Simulation summary

According to TASK, monoclinic Cd$_{3}$ZnS$_{3}$Se (#6) has a hole effective mass m$_{h}$* harmonically averaged over directions of 0.517 m_0.
At the DFT-LDA level, monoclinic Mg$_{3}$GeC$_{2}$N$_{6}$ (#12) shows a hole effective mass m$_{h}$* harmonically averaged over directions of 1.095 m_0.